Simulation summary

formula & case & method & remark & result \\
\hline
anatase TiO2 with 1 Lu for Ti and 1 interstitial H in 16 formula units & lowest arrangement found, stress-free, space group Pm, the ideal anatase cell's axes a ≤ b & PBEsol on r²SCAN+rVV10 geometries & not checked against measurements & avg. O Born effective charge (BEC, aa component) -3.17 e; mean Born charge of oxygen in the b direction -3.08 e; avg. O Born effective charge (BEC, cc component) -2.76 e; avg. H Born effective charge (BEC, aa component) 0.66 e; mean Born charge of hydrogen in the b direction 0.51 e; avg. H Born effective charge (BEC, cc component) 0.40 e \\
perovskite-phase CaTiO$_3$ with Ba occupying 4 of the Ca sites and Hf occupying 4 of the Ti sites in 8 formula units & one special quasirandom structure, stress-free, space group P1, pseudo-cubic axes ordered a ≤ b ≤ c & PBEsol on r²SCAN+rVV10 geometries & not checked against measurements & avg. O Born effective charge (BEC, aa component) -2.90 e; mean Born charge of oxygen in the b direction -2.88 e; avg. O Born effective charge (BEC, cc component) -2.73 e \\
La/Na co-substituted Sr$_4$Ti$_3$O$_{10}$ (Ruddlesden-Popper phase, 2 La and 2 Na replacing Sr in 2 f.u.) & lowest arrangement found, stress-free, space group Pc, the ideal Ruddlesden-Popper cell's axes a ≤ b & PBEsol on r²SCAN+rVV10 geometries & not checked against measurements; the Ruddlesden-Popper cell can't hold tilts that may lower it; its symmetry isn't settled & avg. O Born effective charge (BEC, aa component) -2.99 e; mean Born charge of oxygen in the b direction -2.99 e; avg. O Born effective charge (BEC, cc component) -2.62 e \\
perovskite-phase BaTiO$_3$ with Nd occupying 4 of the Ba sites and Al occupying 4 of the Ti sites in 8 formula units & 1 SQS, stress = 0, SG Cc, pseudocubic a ≤ b ≤ c & PBEsol on r²SCAN+rVV10 geometries & not checked against measurements & avg. O Born effective charge (BEC, aa component) -2.80 e; mean Born charge of oxygen in the b direction -2.80 e; avg. O Born effective charge (BEC, cc component) -2.77 e \\